Computed values

Task: estimate the r²SCAN result for trigonal CrTa2Ba3O9 (#164) (+1% [0001] uniaxial strain).
Answer: unit cell dimension a 5.710 Å, unit-cell edge length c 7.092 Å, ρ 8.042 g/cm^3, average nearest-neighbor distance 2.177 Å, smallest first-neighbour distance of chromium 2.041 Å and maximum first-shell bond length around chromium 2.041 Å